Simulation summary

Compound; Case; Method; Remark; Result
one Pt-for-Si substitution 1.9 Å deep in PtSi(011) with Si termination; b < a < c setting; r2SCAN+rVV10 on rescaled rev-vdW-DF2 geometries; the same calculation in rev-vdW-DF2 missed its lab check on pure metals; "substitution energy (Pt taken from solid Pt, Si returned to solid Si) 1.23 eV; segregation energy (from the like site 5.1 Å deep, negative if this site is favored) 0.05 eV"
C-substituted Al3Sc(111) (one Al replaced in the terminating Al/Sc plane); optimized geometry has C off its nominal site; r2SCAN+rVV10 on rescaled rev-vdW-DF2 geometries; "the same calculation in rev-vdW-DF2 missed its lab check on pure metals; run without spin, though it may be magnetic"; "substitution energy (C taken from gaseous CH4 minus 2 H2, Al returned to solid Al) 2.81 eV; segregation energy (from the like site 4.9 Å deep, negative if this site is favored) -0.74 eV"
Al in place of one Ir atom 3.8 Å below the Ir(100) surface; -; r2SCAN+rVV10 on rescaled rev-vdW-DF2 geometries; "the same calculation in rev-vdW-DF2 missed its lab check on pure metals; the real surface reconstructs, unlike this one"; substitution energy (Al taken from solid Al, Ir returned to solid Ir) -1.43 eV
Mo substituting for one Al atom at a depth of 4.2 Å in Al/Ni-terminated NiAl(110); -; r2SCAN+rVV10 on rescaled rev-vdW-DF2 geometries; the same calculation in rev-vdW-DF2 missed its lab check on pure metals; substitution energy (Mo taken from solid Mo, Al returned to solid Al) 2.53 eV
Hf substituting for one Mo atom at a depth of 1.2 Å in Si-terminated hexagonal MoSi2(10-11); -; r2SCAN+rVV10 on rescaled rev-vdW-DF2 geometries; the same calculation in rev-vdW-DF2 missed its lab check on pure metals; "substitution energy (Hf taken from solid Hf, Mo returned to solid Mo) -0.19 eV; segregation energy (from the like site 4.6 Å deep, negative if this site is favored) -0.47 eV"
Mg in place of one Rh atom 2.2 Å below the Rh(111) surface; -; rev-vdW-DF2; this method missed its lab check on pure metals; "substitution energy (Mg taken from solid Mg, Rh returned to solid Rh) -0.95 eV; segregation energy (from the like site 4.3 Å deep, negative if this site is favored) -0.39 eV"
Si-terminated ZrSi2(021) with one Zr atom 1.1 Å below the surface replaced by Ta; axes c < a < b; BEEF-vdW on rescaled rev-vdW-DF2 geometries; the same calculation in rev-vdW-DF2 missed its lab check on pure metals; "substitution energy (Ta taken from solid Ta, Zr returned to solid Zr) 0.89 eV; segregation energy (from the like site 4.6 Å deep, negative if this site is favored) -0.12 eV"
Si in place of one N atom in the top plane of the N-terminated ε-TaN(10-11) surface; optimized geometry has Si off its nominal site; r2SCAN+rVV10 on rescaled rev-vdW-DF2 geometries; "the same calculation in rev-vdW-DF2 missed its lab check on pure metals; metastable, as the impurity lies lower away from the site"; "substitution energy (Si taken from solid Si, N returned to gaseous NH3 minus 3/2 H2) 1.86 eV; segregation energy (from the like site 4.8 Å deep, negative if this site is favored) -4.06 eV"
Ta-site Nb in amorphous Ta4N5; averaged over the different sites; PBEsol on r2SCAN geometries; "not checked against measurements; a learned potential made the glass"; substitution energy (against bulk Nb and bulk Ta) -0.01 eV
Ni-substituted IrAl(110) (one Al replaced in the terminating Al/Ir plane); -; r2SCAN+rVV10 on rescaled rev-vdW-DF2 geometries; the same calculation in rev-vdW-DF2 missed its lab check on pure metals; "substitution energy (Ni taken from ferromagnetic solid Ni, Al returned to solid Al) 2.68 eV; segregation energy (from the like site 4.4 Å deep, negative if this site is favored) 0.13 eV"
scandium incorporated at one Si lattice site 0.6 Å beneath the Si-terminated (111) surface of TiSi2 (C54); lattice constants ordered a < b < c; BEEF-vdW on rescaled rev-vdW-DF2 geometries; "the same calculation in rev-vdW-DF2 missed its lab check on pure metals; the clean surface is partly reconstructed; metastable, as a structure with a displaced host atom lies over 1 eV lower"; "substitution energy (Sc taken from solid Sc, Si returned to solid Si) 0.62 eV; segregation energy (from the like site 4.4 Å deep, negative if this site is favored) -0.38 eV"
Si-terminated TaSi2(10-12) slab with one Mo atom substituted for Si in its uppermost atomic plane; optimized geometry has Mo off its nominal site; RPBE on rescaled rev-vdW-DF2 geometries; the same calculation in rev-vdW-DF2 missed its lab check on pure metals; "substitution energy (Mo taken from solid Mo, Si returned to solid Si) 2.26 eV; segregation energy (from the like site 4.2 Å deep, negative if this site is favored) 0.21 eV"
N-doped Ru(0001) (one substitutional dopant, site 4.2 Å below the surface); optimized geometry has N off its nominal site; rev-vdW-DF2; this method missed its lab check on pure metals; substitution energy (N taken from gaseous NH3 minus 3/2 H2, Ru returned to solid Ru) 4.09 eV
Si-terminated MnP-type RhSi(011) with Ge substituted for one Rh atom 0.8 Å below the surface; b < a < c setting, Ge relaxes off-site; r2SCAN+rVV10 on rescaled rev-vdW-DF2 geometries; "the same calculation in rev-vdW-DF2 missed its lab check on pure metals; metastable, as the impurity lies lower away from the site"; substitution energy (Ge taken from solid Ge, Rh returned to solid Rh) 2.05 eV
Si-terminated CoSi2(111) with one Co atom 3.8 Å below the surface replaced by Nb; optimized geometry has Nb off its nominal site; r2SCAN+rVV10 on rescaled rev-vdW-DF2 geometries; "the same calculation in rev-vdW-DF2 missed its lab check on pure metals; the thin clean slab is slightly more stable with its upper planes slid"; substitution energy (Nb taken from solid Nb, Co returned to ferromagnetic solid Co) 1.87 eV
Mo-doped Pt(111) (one substitutional dopant, site 2.3 Å below the surface); -; BEEF-vdW on rescaled rev-vdW-DF2 geometries; the same calculation in rev-vdW-DF2 missed its lab check on pure metals; "substitution energy (Mo taken from solid Mo, Pt returned to solid Pt) -1.79 eV; segregation energy (from the like site 4.6 Å deep, negative if this site is favored) -0.13 eV"
Pt in place of one Nb atom in the top plane of the Nb(110) surface; -; BEEF-vdW on rescaled rev-vdW-DF2 geometries; the same calculation in rev-vdW-DF2 missed its lab check on pure metals; "substitution energy (Pt taken from solid Pt, Nb returned to solid Nb) -1.77 eV; segregation energy (from the like site 4.6 Å deep, negative if this site is favored) 0.00 eV"
single F_Si defect 2.5 Å beneath the Si-terminated t-WSi2(112) surface; -; RPBE on rescaled rev-vdW-DF2 geometries; "the same calculation in rev-vdW-DF2 missed its lab check on pure metals; metastable, as the impurity lies over 1 eV lower away from the site"; "substitution energy (F taken from gaseous HF minus ½ H2, Si returned to solid Si) 3.65 eV; segregation energy (from the like site 4.4 Å deep, negative if this site is favored) -0.10 eV"
Mg in place of one W atom 2.2 Å below the W(110) surface; -; rev-vdW-DF2; this method missed its lab check on pure metals; "substitution energy (Mg taken from solid Mg, W returned to solid W) 1.27 eV; segregation energy (from the like site 4.4 Å deep, negative if this site is favored) 0.09 eV"
Br-doped Pd(100) (one substitutional dopant, site 1.9 Å below the surface); optimized geometry has Br off its nominal site; rev-vdW-DF2; "this method missed its lab check on pure metals; metastable, as the impurity lies over 1 eV lower away from the site"; "substitution energy (Br taken from gaseous HBr minus ½ H2, Pd returned to solid Pd) 1.07 eV; segregation energy (from the like site 3.9 Å deep, negative if this site is favored) -0.25 eV"
F in place of one Mo atom in the top plane of the stepped Mo(321) surface; F relaxes off the site; rev-vdW-DF2; "this method missed its lab check on pure metals; metastable, as the impurity lies lower away from the site"; "substitution energy (F taken from gaseous HF minus ½ H2, Mo returned to solid Mo) -1.30 eV; segregation energy (from the like site 4.0 Å deep, negative if this site is favored) -4.96 eV"
As in place of one Co atom 1.9 Å below the ferromagnetic Co(0001) surface; -; r2SCAN+rVV10 on rescaled rev-vdW-DF2 geometries; the same calculation in rev-vdW-DF2 missed its lab check on pure metals; "substitution energy (As taken from gaseous AsH3 minus 3/2 H2, Co returned to ferromagnetic solid Co) -0.24 eV; segregation energy (from the like site 4.0 Å deep, negative if this site is favored) 0.28 eV"
W-doped Cu(110) (one substitutional dopant, site 2.5 Å below the surface); -; RPBE on rescaled rev-vdW-DF2 geometries; the same calculation in rev-vdW-DF2 missed its lab check on pure metals; "substitution energy (W taken from solid W, Cu returned to solid Cu) 2.02 eV; segregation energy (from the like site 3.7 Å deep, negative if this site is favored) -0.06 eV"
Al-terminated Al3Ti(110) slab with one Ni atom substituted for Al in its uppermost atomic plane; -; RPBE on rescaled rev-vdW-DF2 geometries; the same calculation in rev-vdW-DF2 missed its lab check on pure metals; "substitution energy (Ni taken from ferromagnetic solid Ni, Al returned to solid Al) 0.45 eV; segregation energy (from the like site 5.4 Å deep, negative if this site is favored) 0.05 eV"
one As-for-Si substitution 1.9 Å deep in NbSi2(10-12) with Si termination; -; rev-vdW-DF2; this method missed its lab check on pure metals; "substitution energy (As taken from gaseous AsH3 minus 3/2 H2, Si returned to solid Si) -0.66 eV; segregation energy (from the like site 4.1 Å deep, negative if this site is favored) -0.10 eV"
Ta-site Sn in amorphous Cu50Ta50; averaged over the different sites; PBEsol on r2SCAN geometries; "not checked against measurements; a learned potential made the glass; only 2 sites gave a value"; substitution energy (against bulk Sn and bulk Ta) 0.09 eV
substitutional Cl at the Si site 4.2 Å below the Ru/Si-terminated CsCl-type RuSi(110) surface; -; r2SCAN+rVV10 on rescaled rev-vdW-DF2 geometries; the same calculation in rev-vdW-DF2 missed its lab check on pure metals; substitution energy (Cl taken from gaseous HCl minus ½ H2, Si returned to solid Si) 5.34 eV
W-site P in amorphous WN; averaged over the different sites; PBEsol on r2SCAN geometries; "not checked against measurements; a learned potential made the glass"; substitution energy (against bulk P and bulk W) 1.07 eV
Zn in place of one Al atom in the top plane of the Al-terminated Al3Ta(110) surface; -; BEEF-vdW on rescaled rev-vdW-DF2 geometries; the same calculation in rev-vdW-DF2 missed its lab check on pure metals; "substitution energy (Zn taken from solid Zn, Al returned to solid Al) 0.13 eV; segregation energy (from the like site 5.3 Å deep, negative if this site is favored) -0.35 eV"
one oxygen atom replacing aluminum in the uppermost plane of the aluminum-terminated (001) face of theta-CuAl2; optimized geometry has O off its nominal site; BEEF-vdW on rescaled rev-vdW-DF2 geometries; "the same calculation in rev-vdW-DF2 missed its lab check on pure metals; metastable, as the impurity lies lower away from the site"; "substitution energy (O taken from gaseous H2O minus H2, Al returned to solid Al) -0.85 eV; segregation energy (from the like site 4.7 Å deep, negative if this site is favored) -0.40 eV"
P in place of one Al atom in the top plane of the Al/Rh-terminated RhAl(110) surface; -; r2SCAN+rVV10 on rescaled rev-vdW-DF2 geometries; the same calculation in rev-vdW-DF2 missed its lab check on pure metals; "substitution energy (P taken from gaseous PH3 minus 3/2 H2, Al returned to solid Al) 0.48 eV; segregation energy (from the like site 4.3 Å deep, negative if this site is favored) -1.67 eV"
W substituting for one Si atom at a depth of 3.0 Å in Co/Si-terminated CoSi(100); -; r2SCAN+rVV10 on rescaled rev-vdW-DF2 geometries; "the same calculation in rev-vdW-DF2 missed its lab check on pure metals; the slab may have a lower magnetic state; the clean slab may be magnetic"; substitution energy (W taken from solid W, Si returned to solid Si) 2.34 eV